- Mo1 Si2 (#139), cleavage through a sheet of P on Si sites in the (001) plane, C11b-type structure, P coverage 2.44 nm⁻² (1 per 4 in-plane primitive cells), neutral supercell, cut across a 1.33 Å interplanar gap, both faces Si-terminated: RPBE on rescaled r²SCAN geometries (remark: not checked against measurements) rigid ΔW_sep per P atom (doped minus pure crystal) -1.02 eV, maximum traction under rigid separation (estimated at the r2SCAN peak-traction opening) 30.8 GPa, estimated change in peak cohesive stress (σ_max − σ_max,pure)/σ_max,pure at the r2SCAN peak-traction opening -4.2 %